Simulation summary

DFT-PBEsol gives Sb_Co in Cl4CoLi2 (space group Cmmm) (1 of 4 replaced) (remark: doubtful: the cells may be in different spin or electronic states, so their differences needn't come from the stated change) a ΔV_atom/V_atom of 3.115 %.

PBE+D3(BJ) predicts that a two-dimensional crystal of ordered Hf0.5Zr0.5SSe (space group Cm) (1-layer) has an ionization energy of 5.72 eV.

DFT-r2SCAN gives Va_N (q = 0) in AlAs2In2N (space group Imm2) (30 atoms per supercell) a DOS within ~0.4 eV of EF of 0.128 states/eV per atom.

DFT-PBE predicts that the (010) face of ordered Zr0.5Ti0.5Si2 (space group Amm2) (film thickness 5.4 Å) has a surface energy σ of 1.99 J/m².